Computed values

ωB97X-D3(BJ) gives gaseous SiMe2(OtBu)⁺ (singlet, cation of: (tert-butoxo)dimethylsilicon) a Si-C distance (center to ligand) of 1.820 Å, a Si-O distance of 1.564 Å, a C-Si-C angle of 121 degrees, a smallest C-Si-O angle of 116 degrees and a largest C-Si-O angle of 123 degrees.
rev-vdW-DF2 gives the reaction CH2CCHCH* → CH2CCHC* + H* on Si-terminated PtSi(011) (axes b < a < c) (remark: not checked against measurements) a reaction energy (each species adsorbed separately) of 1.14 eV.